{"compound": "rock salt ErP", "system": "+2.4% biaxial strain parallel to (110)", "method": "PET-OMat-S (machine-learned potential)", "remark": "not the ground state", "strain energy per atom [meV per atom]": 13.72, "average in-plane stress (σxx + σyy)/2 (tensile > 0) [GPa]": 4.039}
{"compound": "GeI₃", "space_group": "R-3", "system": "-3% biaxial strain parallel to (10-10)", "method": "PET-OMAD-S+D3(BJ) (machine-learned potential)", "strain energy per atom [meV per atom]": 6.604, "average in-plane stress (σxx + σyy)/2 (tensile > 0) [GPa]": -1.028}
{"compound": "InAl₃As₂P₂", "space_group": "P3m1", "system": "under uniaxial strain of -1.5% in the [11-20] direction, other dimensions fixed", "method": "GFN1-xTB (tight binding)", "strain energy per atom [meV per atom]": 1.680, "uniaxial stress (+ tensile, − compressive) [GPa]": -1.609}
{"compound": "Pd₂AlSn", "space_group": "P2₁/c", "system": "[001] axis strained uniaxially by -2.4%", "method": "DFT-r2SCAN", "remark": "doubtful", "strain energy per atom [meV per atom]": 3.482}